Within LDA, Cu2CdCl4 [P-42m] is found to have an enthalpy of formation of -0.82 eV atom⁻¹.
Within PBEsol, ScCdPd4 [F-43m] (on the lattice of ScCdNi4) (remark: without LO-TO splitting) is found to have a maximum zone-center phonon frequency (no LO-TO splitting) of 515 1/cm.
Within r²SCAN, Ir2Pt [I4/mmm] is found to have a resistivity–mean free path product in the basal plane of 4.088 10⁻¹⁶ Ω m² and a bulk resistivity × MFP, c direction of 5.229 10⁻¹⁶ Ω m².
Within r²SCAN, Mg2Sc2Si2O [I4/mmm] is found to have a ρ_calc of 2.768 g cm⁻³, an average nearest-neighbor distance of 2.390 Å, a cell parameter a of 4.215 Å, a lattice parameter c of 14.23 Å and an average distance from the Mg site to its first coordination shell of 2.534 Å.
Within PBEsol, Sc3CoAl3Ge2 [P-62m] (+1.5% biaxial strain in the (10-10) plane) is found to have a volume per atom of 16.8 A^3/atom.
Within MACE-MPA-0 (machine-learned potential), MgY2Ni [Cmmm] is found to have a maximum zone-centre phonon frequency ω_max of the modelled cell of 201.9 1/cm.
Within HSE06+BSE, SrV2O6 [C2/m] is found to have a binding energy of the lowest zero-momentum exciton of 1.313 eV, an optical gap (lowest bright exciton) of 3.361 eV and a RI at 589 nm (incl. excitons) of 2.337.
AuPt [Pmmn] was studied in vdW-DF3-opt2, where its volume per atom equals 16.3 A^3/atom.